DFT results

EAM (force field) run on NiAg9 (space group P-6m2) finished: G_H = 32.10 GPa, Young's modulus (Voigt–Reuss–Hill average) = 87.62 GPa, stiffness matrix element C11 = 159.8 GPa, stiffness matrix element C12 = 95.37 GPa, stiffness matrix element C13 = 71.37 GPa, stiffness matrix element C33 = 175.3 GPa
rSCAN run on Bi₂Pt (space group P-3m1), input structure in space group C2/m finished: DOS near E_F (about ±0.2 eV) = 0.606 states/eV per atom
PBEsol run on MnPTe₃, nanosheet, biaxially strained in plane by +1.5% finished: work function φ = 4.41 eV
r2SCAN run on rutile TiO₂, (001) biaxial strain, ε = -1.5% finished: harmonic average of the effective mass of holes over crystal directions = 1.973 m_e, energy relative to the unstrained structure = 5.803 meV atom⁻¹, average in-plane normal stress (+ tensile, − compressive) = -6.082 GPa [expt.: unstrained TiO2 (anatase, I41/amd): hole mass = 0.8 m_e]